Relaxed structures from a DFT study of interstitial H at the In core of the Lomer edge dislocation in InP (F-43m)

They can include metastable forms and reference structures, such as a clean host or a free molecule. Learned potentials proposed many of the starting structures, and made any amorphous part.

The defect in the dipole's cell (HIn280P280, net moment 0.4 μB), relaxed in r2SCAN:
561
Lattice="20.6708 -20.9767 -2.0937 20.6722 20.9767 2.0832 0 0 16.707" pbc="T T T"
In 20.701 -18.76 -0.006
P 22.859 -17.256 -0.007
P 18.731 -17.202 -0.005
In 21.265 -12.769 -0.005
In 25.398 -12.803 -0.007
In 17.21 -12.649 -0.004
In 13.132 -12.451 -0.003
P 27.554 -11.352 -0.008
P 23.349 -11.261 -0.006
P 19.282 -11.2 -0.005
P 11.022 -11.096 -0.001
P 15.233 -11.1 -0.002
In 8.942 -6.927 0.002
In 13.102 -6.928 0.001
In 17.197 -6.834 -0.004
In 21.21 -6.742 -0.005
In 25.366 -6.736 -0.007
In 29.589 -6.656 -0.008
In 33.798 -6.656 -0.008
P 11.022 -5.554 0.013
P 6.931 -5.435 0.002
P 15.114 -5.436 0.001
P 19.131 -5.23 -0.003
P 23.243 -5.225 -0.006
P 27.42 -5.176 -0.007
P 35.966 -5.175 -0.009
P 31.693 -5.067 -0.008
In 9.655 -1.19 0.03
In 12.389 -1.19 0.031
In 1.559 -0.763 0.001
In 5.708 -0.844 0.004
In 16.335 -0.844 0.002
In 20.486 -0.764 -0.004
In 24.693 -0.733 -0.006
In 38.695 -0.732 -0.011
In 28.962 -0.648 -0.008
In 34.423 -0.648 -0.009
P 20.229 -20.204 2.082
In 23.123 -15.781 2.081
In 19.006 -15.74 2.083
P 25.28 -14.312 2.081
P 21.112 -14.245 2.082
P 17.117 -14.081 2.083
In 19.299 -9.754 2.083
In 23.37 -9.759 2.082
In 27.552 -9.8 2.08
In 11.022 -9.694 2.086
In 15.223 -9.698 2.086
P 8.92 -8.327 2.09
P 13.125 -8.328 2.089
P 17.272 -8.252 2.085
P 25.455 -8.257 2.081
P 21.317 -8.22 2.083
P 29.621 -8.212 2.08
In 11.022 -4.127 2.09
In 7.056 -4.011 2.088
In 14.989 -4.012 2.087
In 18.908 -3.765 2.084
In 23.023 -3.738 2.082
In 27.27 -3.661 2.081
In 36.118 -3.66 2.079
In 31.693 -3.512 2.08
P 9.072 -2.579 2.088
P 12.973 -2.579 2.088
P 5.248 -2.278 2.089
P 16.796 -2.278 2.087
P 20.886 -2.218 2.083
P 25.05 -2.205 2.083
P 38.338 -2.204 2.078
P 29.364 -2.111 2.081
P 34.022 -2.112 2.08
In 8.504 2.019 2.092
In 13.54 2.019 2.091
In 4.209 2.188 2.089
In 17.836 2.187 2.085
In 22.015 2.217 2.083
In 26.098 2.256 2.082
In 37.289 2.253 2.078
In 29.916 2.758 2.082
In 33.469 2.756 2.079
P 11.023 3.208 2.086
P 6.459 3.614 2.086
P 15.586 3.614 2.084
P 19.857 3.721 2.084
P 23.983 3.776 2.082
P 27.809 4.075 2.082
P 35.576 4.071 2.079
P 31.693 4.473 2.08
In 8.946 8.011 2.086
In 13.1 8.011 2.085
In 17.318 8.174 2.085
In 21.451 8.209 2.083
In 25.505 8.331 2.083
In 29.584 8.528 2.082
P 11.023 9.604 2.085
P 15.161 9.625 2.085
P 19.366 9.717 2.083
P 23.433 9.779 2.083
P 27.483 9.878 2.083
In 25.52 14.145 2.082
In 17.35 14.242 2.084
In 21.506 14.235 2.084
P 23.584 15.748 2.084
P 19.473 15.752 2.084
In 20.701 -18.76 4.17
P 22.859 -17.256 4.17
P 18.732 -17.203 4.171
In 21.265 -12.77 4.17
In 25.398 -12.803 4.169
In 17.21 -12.649 4.171
In 13.131 -12.45 4.173
P 27.555 -11.352 4.169
P 23.349 -11.261 4.17
P 19.282 -11.2 4.171
P 11.022 -11.096 4.174
P 15.233 -11.101 4.172
In 8.947 -6.917 4.174
In 13.097 -6.918 4.173
In 17.193 -6.83 4.172
In 21.209 -6.741 4.171
In 25.365 -6.735 4.169
In 29.589 -6.656 4.168
In 33.799 -6.655 4.168
P 11.022 -5.539 4.174
P 6.932 -5.431 4.174
P 15.112 -5.432 4.173
P 19.13 -5.229 4.171
P 23.242 -5.225 4.17
P 27.42 -5.176 4.17
P 35.967 -5.175 4.167
P 31.693 -5.067 4.168
In 9.653 -1.218 4.173
In 12.392 -1.219 4.173
In 1.563 -0.763 4.176
In 5.718 -0.84 4.175
In 16.326 -0.84 4.172
In 20.483 -0.763 4.171
In 24.692 -0.733 4.171
In 38.697 -0.732 4.166
In 28.962 -0.648 4.169
In 34.424 -0.648 4.168
P 7.934 0.618 4.174
P 14.111 0.618 4.173
P 3.751 0.741 4.176
P 18.294 0.741 4.171
P 22.487 0.772 4.171
P 26.696 0.838 4.17
P 36.69 0.836 4.167
P 30.575 1.378 4.17
P 32.808 1.377 4.167
In 11.023 4.809 4.174
In 6.654 5.109 4.175
In 15.39 5.109 4.173
In 19.593 5.196 4.172
In 23.709 5.239 4.171
In 27.696 5.508 4.17
In 35.69 5.504 4.167
In 31.693 5.824 4.169
P 8.921 6.442 4.174
P 13.124 6.442 4.173
P 17.436 6.665 4.173
P 21.602 6.734 4.171
P 25.597 6.898 4.171
P 29.589 7.137 4.169
P 33.798 7.136 4.168
In 11.023 11.169 4.174
In 15.164 11.177 4.173
In 19.346 11.219 4.172
In 23.416 11.225 4.171
In 27.493 11.281 4.171
P 17.26 12.721 4.173
P 25.444 12.726 4.171
P 13.095 12.765 4.174
P 21.398 12.758 4.172
In 19.693 17.239 4.172
In 23.809 17.213 4.172
P 21.83 18.759 4.171
P 20.227 -20.204 6.259
In 23.122 -15.779 6.256
In 19.005 -15.739 6.259
P 25.28 -14.312 6.258
P 21.111 -14.243 6.258
P 17.116 -14.081 6.259
In 19.299 -9.754 6.259
In 23.369 -9.759 6.258
In 27.552 -9.8 6.257
In 11.022 -9.694 6.261
In 15.223 -9.698 6.259
P 8.919 -8.327 6.258
P 13.125 -8.328 6.257
P 17.272 -8.253 6.259
P 25.455 -8.257 6.258
P 21.317 -8.22 6.258
P 29.621 -8.212 6.257
In 11.022 -4.127 6.257
In 7.056 -4.011 6.26
In 14.989 -4.012 6.258
In 18.908 -3.765 6.258
In 23.023 -3.738 6.258
In 27.27 -3.661 6.258
In 36.117 -3.659 6.255
In 31.693 -3.513 6.257
P 9.072 -2.578 6.259
P 12.973 -2.58 6.259
P 5.249 -2.278 6.26
P 16.796 -2.278 6.258
P 20.886 -2.218 6.259
P 25.05 -2.205 6.259
P 38.338 -2.204 6.254
P 29.364 -2.111 6.257
P 34.022 -2.112 6.256
In 8.504 2.019 6.256
In 13.54 2.019 6.255
In 4.209 2.188 6.262
In 17.836 2.187 6.258
In 22.015 2.217 6.259
In 26.098 2.256 6.259
In 37.289 2.253 6.255
In 29.915 2.758 6.259
In 33.469 2.756 6.256
P 11.023 3.208 6.261
P 6.459 3.614 6.263
P 15.586 3.614 6.261
P 19.857 3.721 6.26
P 23.983 3.776 6.259
P 27.809 4.075 6.259
P 35.576 4.071 6.255
P 31.693 4.472 6.257
In 8.946 8.011 6.262
In 13.1 8.011 6.261
In 17.318 8.174 6.261
In 21.451 8.209 6.259
In 25.505 8.33 6.259
In 29.584 8.528 6.257
P 11.023 9.604 6.262
P 15.161 9.625 6.262
P 19.365 9.716 6.26
P 23.433 9.779 6.259
P 27.483 9.878 6.258
In 25.523 14.148 6.258
In 17.351 14.243 6.261
In 21.507 14.237 6.26
P 23.586 15.749 6.259
P 19.474 15.753 6.26
In 20.699 -18.759 8.346
P 22.856 -17.252 8.345
P 18.73 -17.201 8.348
In 21.265 -12.77 8.347
In 25.398 -12.803 8.346
In 17.21 -12.649 8.348
In 13.132 -12.451 8.349
P 27.554 -11.352 8.345
P 23.349 -11.261 8.347
P 19.282 -11.2 8.348
P 11.022 -11.096 8.349
P 15.233 -11.1 8.347
In 8.942 -6.928 8.346
In 13.102 -6.928 8.345
In 17.196 -6.834 8.348
In 21.21 -6.742 8.347
In 25.366 -6.736 8.346
In 29.589 -6.656 8.345
In 33.798 -6.655 8.345
P 11.022 -5.554 8.335
P 6.931 -5.434 8.346
P 15.113 -5.435 8.345
P 19.131 -5.229 8.346
P 23.242 -5.225 8.346
P 27.42 -5.176 8.346
P 35.966 -5.175 8.343
P 31.693 -5.067 8.345
In 9.655 -1.19 8.316
In 12.39 -1.191 8.316
In 5.709 -0.844 8.345
In 16.336 -0.844 8.342
In 20.486 -0.764 8.346
In 24.693 -0.733 8.347
In 38.696 -0.732 8.342
In 28.962 -0.648 8.346
In 34.423 -0.648 8.345
P 7.922 0.623 8.347
P 14.123 0.622 8.346
P 18.298 0.742 8.348
P 22.489 0.772 8.348
P 26.697 0.838 8.347
P 36.69 0.836 8.343
P 30.575 1.378 8.347
P 32.808 1.377 8.344
In 11.023 4.809 8.347
In 15.39 5.109 8.348
In 19.594 5.198 8.347
In 23.709 5.24 8.347
In 27.696 5.508 8.347
In 35.69 5.504 8.343
In 31.693 5.824 8.345
P 17.436 6.665 8.349
P 21.604 6.735 8.347
P 25.597 6.899 8.347
P 29.589 7.138 8.345
P 33.798 7.136 8.344
In 15.164 11.177 8.35
In 19.346 11.219 8.348
In 23.416 11.225 8.347
In 27.493 11.28 8.345
P 17.26 12.721 8.349
P 25.444 12.726 8.346
P 21.398 12.758 8.347
In 19.693 17.239 8.348
In 23.809 17.213 8.346
P 21.831 18.759 8.347
In 1.559 -0.763 8.351
P 3.747 0.742 8.352
In 6.655 5.11 8.35
P 8.922 6.442 8.351
P 13.123 6.442 8.35
In 11.023 11.169 8.35
P 13.095 12.765 8.35
P 20.216 -20.2 10.436
In 23.122 -15.78 10.435
In 19.005 -15.739 10.436
P 25.28 -14.312 10.434
P 21.112 -14.244 10.436
P 17.116 -14.08 10.436
In 19.3 -9.755 10.437
In 23.369 -9.759 10.435
In 27.552 -9.8 10.434
In 11.022 -9.698 10.438
In 15.225 -9.702 10.436
P 8.919 -8.331 10.434
P 13.125 -8.331 10.433
P 17.272 -8.253 10.437
P 25.455 -8.257 10.434
P 21.317 -8.22 10.436
P 29.621 -8.212 10.433
In 11.021 -4.192 10.439
In 7.039 -4.027 10.435
In 15.006 -4.028 10.433
In 18.912 -3.769 10.434
In 23.026 -3.74 10.434
In 27.271 -3.661 10.434
In 36.117 -3.66 10.432
In 31.693 -3.513 10.433
P 9.092 -2.618 10.38
P 12.952 -2.62 10.379
P 5.247 -2.279 10.436
P 16.798 -2.28 10.433
P 20.888 -2.22 10.434
P 25.051 -2.205 10.435
P 38.336 -2.205 10.431
P 29.364 -2.111 10.434
P 34.021 -2.112 10.433
In 8.505 2.018 10.425
In 13.54 2.019 10.424
In 4.206 2.192 10.435
In 17.839 2.192 10.431
In 22.017 2.217 10.435
In 26.099 2.257 10.435
In 37.288 2.253 10.432
In 29.916 2.758 10.435
In 33.468 2.756 10.432
P 11.023 3.206 10.439
P 6.46 3.615 10.441
P 15.585 3.614 10.438
P 19.86 3.724 10.436
P 23.984 3.777 10.435
P 27.81 4.076 10.435
P 35.576 4.071 10.432
P 31.693 4.473 10.434
In 8.946 8.012 10.438
In 13.099 8.012 10.438
In 17.318 8.174 10.438
In 21.45 8.209 10.436
In 25.505 8.33 10.435
In 29.584 8.528 10.434
P 11.023 9.604 10.439
P 15.161 9.625 10.438
P 19.366 9.717 10.437
P 23.433 9.779 10.436
P 27.483 9.878 10.433
In 25.52 14.145 10.434
In 17.35 14.242 10.437
In 21.506 14.236 10.436
P 23.585 15.748 10.433
P 19.473 15.752 10.436
In 20.699 -18.759 12.525
P 22.856 -17.252 12.525
P 18.73 -17.201 12.525
In 21.265 -12.77 12.524
In 25.398 -12.803 12.523
In 17.209 -12.649 12.525
In 13.132 -12.451 12.527
P 27.554 -11.352 12.522
P 23.349 -11.261 12.524
P 19.282 -11.201 12.525
P 11.022 -11.096 12.527
P 15.232 -11.1 12.526
In 8.934 -6.941 12.528
In 13.11 -6.942 12.526
In 17.198 -6.833 12.526
In 21.21 -6.743 12.524
In 25.366 -6.736 12.523
In 29.589 -6.656 12.522
In 33.798 -6.655 12.522
P 11.022 -5.575 12.527
P 6.934 -5.434 12.528
P 15.11 -5.435 12.526
P 19.131 -5.228 12.525
P 23.242 -5.225 12.524
P 27.42 -5.176 12.523
P 35.966 -5.175 12.521
P 31.693 -5.067 12.522
In 9.314 -1.372 12.527
In 12.736 -1.375 12.527
In 1.538 -0.767 12.529
In 5.641 -0.838 12.528
In 16.405 -0.838 12.526
In 20.507 -0.768 12.525
In 24.7 -0.734 12.524
In 38.689 -0.733 12.52
H 11.023 -0.604 12.529
In 28.964 -0.648 12.523
In 34.421 -0.649 12.521
P 7.863 0.651 12.527
P 14.182 0.651 12.527
P 3.709 0.762 12.529
P 18.337 0.761 12.525
P 22.501 0.776 12.525
P 26.701 0.84 12.524
P 36.686 0.837 12.52
P 30.575 1.379 12.524
P 32.808 1.377 12.521
In 11.023 4.81 12.527
In 6.655 5.111 12.528
In 15.39 5.111 12.526
In 19.593 5.197 12.526
In 23.71 5.24 12.524
In 27.696 5.508 12.524
In 35.69 5.504 12.52
In 31.693 5.825 12.522
P 8.922 6.443 12.527
P 13.123 6.443 12.527
P 17.436 6.665 12.526
P 21.603 6.734 12.524
P 25.598 6.9 12.524
P 29.589 7.138 12.522
P 33.798 7.136 12.521
In 11.023 11.169 12.527
In 15.164 11.177 12.527
In 19.346 11.219 12.525
In 23.416 11.224 12.524
In 27.491 11.277 12.521
P 17.26 12.721 12.526
P 25.444 12.726 12.523
P 13.095 12.765 12.527
P 21.399 12.758 12.524
In 19.691 17.237 12.524
In 23.804 17.209 12.521
P 21.828 18.758 12.522
P 20.227 -20.204 14.613
In 23.122 -15.779 14.614
In 19.005 -15.739 14.614
P 25.28 -14.312 14.611
P 21.111 -14.243 14.613
P 17.116 -14.08 14.614
In 19.3 -9.755 14.613
In 23.369 -9.759 14.612
In 27.552 -9.8 14.611
In 11.022 -9.698 14.617
In 15.225 -9.701 14.616
P 8.919 -8.331 14.621
P 13.125 -8.331 14.62
P 17.272 -8.253 14.614
P 25.455 -8.257 14.611
P 21.317 -8.22 14.613
P 29.621 -8.212 14.61
In 11.021 -4.192 14.615
In 7.038 -4.027 14.62
In 15.006 -4.028 14.619
In 18.912 -3.769 14.616
In 23.026 -3.74 14.613
In 27.271 -3.661 14.612
In 36.117 -3.66 14.609
In 31.693 -3.513 14.611
P 5.247 -2.279 14.621
P 16.798 -2.28 14.618
P 20.888 -2.22 14.615
P 25.051 -2.205 14.613
P 38.336 -2.205 14.608
P 29.364 -2.111 14.611
P 34.021 -2.112 14.61
In 8.505 2.018 14.63
In 13.539 2.019 14.629
In 4.206 2.192 14.623
In 17.839 2.192 14.62
In 22.017 2.217 14.614
In 26.099 2.257 14.612
In 37.288 2.253 14.609
In 29.916 2.758 14.612
In 33.468 2.757 14.609
P 11.023 3.206 14.615
P 6.46 3.615 14.616
P 15.585 3.614 14.614
P 19.86 3.724 14.616
P 23.984 3.778 14.613
P 27.81 4.076 14.612
P 35.576 4.072 14.609
P 31.693 4.473 14.611
In 8.946 8.012 14.616
In 13.099 8.012 14.616
In 17.318 8.174 14.615
In 21.45 8.208 14.613
In 25.506 8.331 14.613
In 29.583 8.527 14.611
P 11.023 9.604 14.615
P 15.161 9.625 14.615
P 19.366 9.717 14.614
P 23.433 9.778 14.613
P 27.483 9.879 14.612
In 25.519 14.145 14.612
In 17.35 14.242 14.614
In 21.506 14.235 14.613
P 23.585 15.75 14.612
P 19.474 15.752 14.614
P 9.091 -2.618 14.674
P 12.953 -2.619 14.676
P 7.922 0.623 16.708
P 14.123 0.623 16.707
P 3.747 0.742 16.707
P 18.298 0.742 16.703
P 22.489 0.772 16.702
P 26.697 0.839 16.7
P 36.69 0.836 16.697
P 30.575 1.378 16.7
P 32.808 1.377 16.698
In 11.023 4.809 16.708
In 6.655 5.11 16.706
In 15.39 5.109 16.704
In 19.594 5.198 16.704
In 23.71 5.24 16.702
In 27.696 5.508 16.701
In 35.689 5.504 16.698
In 31.693 5.825 16.699
P 8.922 6.442 16.704
P 13.123 6.442 16.703
P 17.436 6.665 16.703
P 21.604 6.735 16.702
P 25.598 6.9 16.701
P 29.589 7.138 16.7
P 33.798 7.136 16.699
In 11.023 11.169 16.704
In 15.164 11.177 16.704
In 19.346 11.219 16.702
In 23.416 11.224 16.701
In 27.491 11.277 16.702
P 17.26 12.721 16.703
P 25.444 12.726 16.7
P 13.095 12.765 16.704
P 21.399 12.758 16.702
In 19.691 17.237 16.703
In 23.804 17.209 16.703
P 21.828 18.758 16.703
